{"formula": "SiO2 layer on the (110) surface of silicon", "case": "Si atom (bonded to 1 H at 1.60 Å, 1 O at 1.63 Å and 2 Si at 2.33 to 2.34 Å; bonded to the added H; 0.4 Å into the Si from the interface) at interstitial H (charge +1; 1.4 Å into the Si from the interface) in a stack", "xc": "DFT-HSE06", "remark": "one small model of the interface", "IAO atomic charge of silicon in the electronic ground state [e]": 0.75}
{"formula": "clean TiN(100) surface", "case": "F atom (bonded to W, and to Ti of the surface; one of 4 alike) of intact adsorbed WF6, coverage 0.86 per nm²", "xc": "r2SCAN+rVV10", "bond length d(F-W) [Å]": 2.03, "r(F_ads–Ti_surf) [Å]": 2.07, "vertical offset Δz from the highest non-H atom of the pre-adsorption surface [Å]": 2.0}
{"formula": "SOCl2/C54-TiSi2(001), clean surface", "case": "coverage 0.64 per nm², reacted: split into S (on Si and Ti), O (on Si and Ti) and 2 × Cl (on Ti), 1 S-O and 2 S-Cl bonds opened", "xc": "r2SCAN+rVV10", "remark": "not checked against measurements; the thin slab distorts; the surface is metastable, as it has a lower form", "ΔE_ads, reactive, from the gas phase (exothermic < 0) [eV]": -10.04}
{"formula": "densified amorphous SiO2 network", "case": "reaction Si-O + H2O → Si-OH + H-O of one molecule with one Si-O bond, at one 1.65 Å bond picked for a low transition state, with the attacked Si bonded to 4 O, and the leaving O to 2 Si at an angle of 123° to the bond", "xc": "r2SCAN+rVV10", "remark": "this method missed its lab check on reaction energies; the glass is a bond-switching model", "Gibbs energy of reaction ΔrG (25 °C, all partial pressures 1 bar) [eV]": -0.35, "Gibbs energy of reaction ΔrG (400 °C, all partial pressures 1 bar) [eV]": 0.25, "Gibbs energy of reaction ΔrG (900 °C, all partial pressures 1 bar) [eV]": 1.01}
{"formula": "diamond cubic Si", "sg": "Fd-3m, no. 227", "case": "substitutional sulfur, charge +1, 1 unpaired electron", "xc": "DFT-r2SCAN", "S self-force constant along the softest principal axis [eV/Å²]": 4.4, "intermediate principal value of the onsite force-constant tensor Φii of the sulfur atom [eV/Å²]": 4.4, "largest eigenvalue of the on-site force-constant matrix of S [eV/Å²]": 6.6}
{"formula": "amorphous Ga2O3", "case": "O atom (bonded to 3 Ga; 2.45 Å from the defect) at interstitial H (charge -1; as H on metal; nearest metals Ga at 1.6 Å, Ga at 1.7 Å, Ga at 2.5 Å, Ga at 2.6 Å and Ga at 3.2 Å)", "xc": "DFT-r2SCAN", "remark": "not checked against measurements; a learned potential made the glass; usually not the lowest form at this charge; without the cell's charged background, about 0.2 eV higher per unit of positive charge; with the core hole its sign may differ", "initial-state contribution to the O 1s binding energy shift from the average over O atoms in the defect-free film [eV]": 0.18, "initial-state contribution to the O 1s binding energy shift, referenced to the same atom with no defect present [eV]": -0.35}
{"formula": "orthorhombic Al1 Lu1 Si1", "sg": "Cmcm, no. 63", "case": "r2SCAN structure, axes a < c < b", "xc": "DFT-PBEsol", "a-axis ρ₀λ figure of merit in the constant-mean-free-path approximation [×10⁻¹⁶ Ω m²]": 12.5, "product of bulk resistivity and electron mean free path for current along b, with constant mean free path [×10⁻¹⁶ Ω m²]": 29.2, "(ρ₀λ)_c, constant mean free path [×10⁻¹⁶ Ω m²]": 20.4, "resistivity scaling figure of merit ρλ (constant-λ approximation, from orientation-averaged σ) [×10⁻¹⁶ Ω m²]": 18.4}
{"formula": "gas-phase dissociation AgCl(PMe3) → Ag(PMe3) + Cl", "xc": "ωB97M-V//ωB97X-D3(BJ)", "remark": "not checked against measurements", "BDE(0 K) [eV]": 4.62}
{"formula": "In-Ga-Zn oxide (amorphous, 1:1:2 metal atomic ratio)", "case": "O atom (bonded to 1 In and 3 Zn; 3.53 Å from the defect) at interstitial H (charge +1; as a hydroxyl; nearest metals Zn at 2.5 Å, Zn at 2.6 Å, In at 2.8 Å, Zn at 2.8 Å and Zn at 2.9 Å)", "xc": "HSE06 on r2SCAN geometries", "remark": "such values missed their lab check; a learned potential made the glass", "¹⁷O quadrupolar coupling constant C_Q [MHz]": 4.30}
{"formula": "CC(O)O/Mo(321)", "xc": "rev-vdW-DF2", "remark": "this method missed its lab check", "formation energy relative to CH4(g), H2O(g) and H2(g) [eV]": 0.85}
{"formula": "Sc adatom on freestanding N-doped divacancy graphene with 4 N atoms substituted at the vacancy edge", "xc": "RPBE on r2SCAN+rVV10 geometries", "remark": "not checked against measurements; leaving the opening costs more", "through-sheet diffusion barrier from where the atom lands [eV]": 1.11}
{"formula": "near-interface N-Ga3 dangling bond for HfO2 on GaN(0001)", "case": "1.3 Å into the GaN from interface 2, the N face, (000-1), of GaN against HfO2", "xc": "DFT-r2SCAN", "remark": "one site in one model; a metastable level in HSE06; the same calculation in HSE06 failed its lab check on Si and SiC", "(0/-1) charge transition level above the VBM of GaN [eV]": 0.98}
{"formula": "gaseous Lu(NMe2)3", "xc": "PBE0-D3(BJ)", "Lu-N bond length (central atom to ligand) [Å]": 2.115, "IAO charge on the central Lu [e]": 1.25, "Q_Bader of the central Lu [e]": 2.07}
{"formula": "monoclinic HfO2(-111) after chlorination, carrying 2.3 terminal Cl/nm² and 6.9 bridging Cl/nm²", "case": "etch step *HfCl2 + HCl(g) → *HfCl2-Cl + H (on 1 O) (HCl splitting its H-Cl bond), at a site where one Hf atom starts bonded to O at 1.98, O at 2.03, O at 2.06, O at 2.17, O at 2.31, Cl at 2.42, Cl at 2.73 Å, 1.31 nm² cell", "xc": "rev-vdW-DF2//r2SCAN+rVV10", "remark": "not checked against measurements; an adsorbed atom ends beneath the surface; includes the strain of a crowded layer; other bonds change too", "net energy change ΔE from infinitely separated reactants to the lowest-energy product structure found for the same dissociation (whether or not bonded as in the equation) [eV]": 0.66}
{"formula": "Ga in place of one Pt atom in the top plane of the Pt(111) surface", "xc": "BEEF-vdW on rescaled rev-vdW-DF2 geometries", "remark": "the same calculation in rev-vdW-DF2 missed its lab check on pure metals", "ΔE_sub (Ga from GaH3(g) − 3/2 H2(g), Pt to Pt(s)) [eV]": -3.11, "impurity segregation energy, E(this site) − E(same site type 4.6 Å deep) [eV]": -0.07}
{"formula": "m-ZrO2", "case": "zinc-for-zirconium substitution, charge -2, no free-carrier scattering, 1e20 defects/cm³", "xc": "r2SCAN + T-matrix and Boltzmann transport", "remark": "this method missed its lab check on dopants that give free carriers; the defect's scattering is probably a little low; the host's anharmonic force constants fit less well than usual", "mean phonon-defect scattering rate τ⁻¹ at a frequency of 1.5 THz [ns⁻¹]": 6.1, "mean phonon-defect scattering rate τ⁻¹ at a frequency of 2 THz [ns⁻¹]": 25, "mean phonon-defect scattering rate τ⁻¹ at a frequency of 3 THz [ns⁻¹]": 140, "mean phonon-defect scattering rate τ⁻¹ at a frequency of 4 THz [ns⁻¹]": 110, "mean phonon-defect scattering rate τ⁻¹ at a frequency of 6 THz [ns⁻¹]": 110, "mean phonon-defect scattering rate τ⁻¹ at a frequency of 8 THz [ns⁻¹]": 130}
{"formula": "CH3O(ads) on Ir(111)", "case": "1.03 nm² cell", "xc": "RPBE//rev-vdW-DF2", "remark": "a forced packing, past saturation", "average formation energy per adsorbate at a coverage of 11.6 nm⁻², relative to gas-phase CH4, H2O and H2 [eV]": 2.95}
{"formula": "gaseous SnMe", "xc": "PBE0-D3(BJ)", "remark": "spin-orbit coupling is treated only roughly", "Sn-C bond length (central atom to ligand) [Å]": 2.191, "IAO charge on the central Sn [e]": 0.30, "Q_Bader of the central Sn [e]": 0.44}
{"formula": "the reaction Ti(CH2)* → Ti* + CH2* on Al-terminated Al3Ti(110)", "xc": "rev-vdW-DF2", "remark": "this method puts whole depositions too far uphill; the program warned about an electronic state", "energy of reaction with all species adsorbed separately [eV]": 0.60}
{"formula": "bare tungsten(110)", "case": "reaction SiH2I2 → SiH2I* + I* at a full inhibitor layer of aniline (bound by aniline → C6H6N* + ½ H2; 2.0 per nm²), 1.48 nm² cell, gas at 10 Pa", "xc": "transition-state theory on r2SCAN+rVV10", "remark": "not checked against measurements; an upper limit; with estimated vibrations", "log10 of the fraction of impinging molecules that react at 400 °C": 0.0}
{"formula": "pristine surface of amorphous InGaZnO4", "case": "Ta atom (bonded to 5 Cl, and to O of the surface) of intact adsorbed TaCl5, coverage 0.86 per nm²", "xc": "r2SCAN+rVV10", "remark": "one small patch, and a learned potential made the glass; partly dissociated, with a bond stretched by over 18%; a bond of the surface opens", "d_min(Ta–Cl) [Å]": 2.25, "longest Ta-Cl bond distance [Å]": 2.76, "r(Ta_ads–O_surf) [Å]": 1.83, "vertical offset Δz from the highest non-H atom of the pre-adsorption surface [Å]": 1.5}
{"formula": "α-PbO2-type TiO2 with 1 Er and 1 Ta both substituting for Ti per 8 formula units", "case": "lowest arrangement found, stress-free, space group C2", "xc": "r2SCAN+rVV10", "remark": "not checked against measurements; the α-PbO2-type cell is partly reconstructed; the α-PbO2-type cell's phonons weren't tested", "average Ti bond length [Å]": 1.939, "effective coordination number of Ti": 5.6, "average Ta bond length [Å]": 2.071, "effective coordination number of Ta": 6.7, "average Er bond length [Å]": 2.260, "effective coordination number of Er": 6.9}
{"formula": "cubic Co1 Si2", "sg": "Fm-3m, no. 225", "case": "freestanding (110) thin film (t = 0.38 nm), 2 atomic layers, 300 K, current along [001]", "xc": "DFT-r2SCAN", "remark": "not checked against measurements", "ballistic conductance per width G/W at -0.2 eV relative to the Fermi level [G₀/nm]": 3.58, "ballistic conductance per width G/W at -0.1 eV relative to the Fermi level [G₀/nm]": 3.37, "ballistic conductance per width G/W at +0.1 eV relative to the Fermi level [G₀/nm]": 2.72, "ballistic conductance per width G/W at +0.2 eV relative to the Fermi level [G₀/nm]": 2.55}
{"formula": "interstitial H in amorphous In-Zn oxide (In:Zn = 1:5)", "case": "150-atom sample no. 3, Fermi level at the conduction band minimum, against ½H2", "xc": "DD-PBE0", "remark": "a learned potential made the glass; not checked against measurements; includes a lasting rearrangement of the glass", "formation energy of a hydroxyl with two nearby trapped electrons at the most stable site in charge state -1 [eV]": -0.50}
{"formula": "cubic BAs", "case": "iron-for-boron substitution, charge +1, no free-carrier scattering, 1e20 defects/cm³", "xc": "PBEsol (partly with r2SCAN force constants) + T-matrix and Boltzmann transport", "remark": "the same calculation in r2SCAN missed its lab check on dopants that give free carriers; from a small supercell, whose images affect the defect strongly", "thermal conductivity (lattice part, 200 K) [W/mK]": 218, "thermal conductivity (lattice part, 400 K) [W/mK]": 135, "thermal conductivity (lattice part, 600 K) [W/mK]": 104}
{"formula": "decomposition step of surface-bound cyclic CH(O)CH2CH2CHCHCH to cyclic CCH(O)CH2CH2CHCH plus adsorbed H on Ru(10-11)", "xc": "harmonic transition-state theory on r2SCAN+rVV10//rev-vdW-DF2", "remark": "the same calculation in rev-vdW-DF2 missed its lab check on barriers", "log10(k1/s⁻¹), forward step, T = 200 °C": 11.6, "log10(k1/s⁻¹), forward step, T = 300 °C": 11.9, "log10(k1/s⁻¹), forward step, T = 400 °C": 12.1, "log10 kb (s⁻¹ per site, unit coverages) at 300 °C": 7.4}
{"formula": "gaseous SO2H2⁺", "case": "doublet, cation of: dihydridodioxosulfur", "xc": "ωB97X-D3(BJ)", "remark": "the ion is at best metastable", "bond angle ∠(O–S–O) [°]": 124}
{"formula": "one W atom on free-standing monolayer 1H-WSe2 with a vacancy of one W and three of its Se neighbours (cut from the upper face)", "case": "where it lands from above", "xc": "r2SCAN+rVV10", "remark": "this method missed its lab check", "signed height from the midplane of the layer, positive above [Å]": 0.19}
{"formula": "Ru2Al3", "sg": "I4/mmm", "case": "interstitial Cl, under 1 bar each of HCl and H2, if no compound forms", "xc": "RPBE on rescaled r2SCAN geometries", "remark": "not checked against measurements", "log10 of the equilibrium concentration of dissolved Cl in atoms per host atom at 100 °C": -78.2, "log10 of the equilibrium concentration of dissolved Cl in atoms per host atom at 400 °C": -45.9, "log10 of the equilibrium concentration of dissolved Cl in atoms per host atom at 800 °C": -30.9}
{"formula": "polar orthorhombic (Pca21) ZrO2 with Ga on 3.12% of the cation sites and Nb on 3.12% of the cation sites", "case": "stress-free, one quasi-random Zr30GaNbO64 cell", "xc": "r2SCAN+rVV10", "average Z*_Born(Ga) [e]": 3.69, "average Z*_Born(Zr) [e]": 5.38, "average Z*_Born(Nb) [e]": 6.30, "average Z*_Born(O) [e]": -2.68}
{"formula": "clean hexagonal La2O3(0001)", "case": "Cl atom (bonded to 3 La of the surface) of the adsorbed product of the step HfCl4 → HfCl3* + Cl*, coverage 0.83 per nm²", "xc": "r2SCAN ΔSCF on r2SCAN+rVV10 geometries", "remark": "not checked against measurements; the product may have lower forms; a little less sure, as it converged slowly", "Cl 2p3/2 core-level shift (CLS) from the line of Cl bound to Hf in gas-phase HfCl4 [eV]": -3.69, "final-state component ΔE_final of the Cl 2p3/2 shift from Cl bonded to Hf in HfCl4 gas [eV]": -1.25}
{"formula": "amorphous Al2O3 with 7.2 OH per 100 Å² of surface", "case": "reaction Mo(CO)6 → Mo(CO)5* + CO at a full inhibitor layer of iodoethane (bound by EtI + H* → C2H5* + HI; 4.5 per nm²), less one molecule per cell,, 1.11 nm² cell", "xc": "optB88-vdW//r2SCAN+rVV10", "remark": "not checked against measurements; one patch of a glass that a learned potential made; the separated products may be too high; the slab has a lower form", "ΔE_rxn (separated reactants → separated products) [eV]": 0.41}